Task: estimate the DFT (r2SCAN) result for the monoclinic NaGdMnTiO6(211) surface (Pc, no. 7).
Answer: specific surface energy 1.3 J/m^2